With transition-state theory on optB88-vdW//r2SCAN+rVV10, we obtain for bis(2,4-dimethylpentadienyl)ruthenium adsorbed on a full inhibitor layer of (dimethylamino)trimethylsilane (bound by SiMe3(NMe2) + H* → SiC3H9* + C2H7N; 0.7 per nm²) on SiOCH, modeled as methylated amorphous SiO₂ with 2.8 Si-CH₃ and 1.4 OH per nm² (1.45 nm² cell, gas at 10 Pa) (remark: not checked against measurements; one patch of a glass that a learned potential made; the slab may have a lower form; with estimated vibrations) a log10 of the equilibrium fractional coverage by the intact molecule, ignoring reactions (250 °C) of -7.2.